When an atomically thin sheet of trigonal Nb2Se3 [P3m1, no. 156] (1 layer) is calculated with r2SCAN+D3(BJ), the DOS near EF (about ±0.2 eV) is 0.452 states/eV per atom.
When cubic AuZn2Zr [Fm-3m, no. 225] is calculated with r²SCAN, the DOS near EF (about ±0.2 eV) is 0.467 states/eV per atom and the avg. Fermi velocity vF is 4.819 10⁵ m/s.
When a (100) slab of tetragonal Au2Mg2Y [I4/mmm, no. 139] (4.0 Å film) is calculated with PBEsol, the DOS near EF (about ±0.2 eV) is 0.842 states/eV per atom.
When a (110) slab of cubic Au2MgSc [Fm-3m, no. 225] (11.7 Å film) is calculated with r²SCAN (remark: doubtful), the DOS near EF (about ±0.2 eV) is 0.520 states/eV per atom.
When a (100) slab of tetragonal Ba2S2Se2Ta [I4/mmm, no. 139] (11.9 Å film) is calculated with rev-vdW-DF2, the DOS near EF (about ±0.2 eV) is 0.431 states/eV per atom.
We ran r²SCAN on SnSi3CGe3 [Amm2] and found that its DOS near EF (about ±0.2 eV) is 0.223 states/eV per atom.
We ran r2SCAN+rVV10 on TaRhNiZn [I-4m2] and found that its DOS near EF (about ±0.2 eV) is 0.487 states/eV per atom and its avg. Fermi velocity vF is 1.732 10⁵ m/s.
When the (100) surface of CaSc2Zn9 [C2/m] (12.8 Å film) is calculated with HSE06, the DOS near EF (about ±0.2 eV) is 0.428 states/eV per atom.
We ran r2SCAN+SOC on a (101) slab of tetragonal B2BaRh2 [I4/mmm, no. 139] (7.3 Å film) (remark: doubtful) and found that its DOS near EF (about ±0.2 eV) is 0.345 states/eV per atom.
When a (0001) film of Pt2Cu (about 13 Å thick, with Au for the outermost Pt) is calculated with PBEsol, the DOS near EF (about ±0.2 eV) is 0.571 states/eV per atom.
When the (110) surface of TiRu2Pt2Al3 [P4mm] (4.4 Å film) is calculated with HSE06, the DOS near EF (about ±0.2 eV) is 0.453 states/eV per atom.
We ran AM05 on tetragonal Nb3Ta2Zr [P4/mmm, no. 123] and found that its DOS near EF (about ±0.2 eV) is 1.532 states/eV per atom.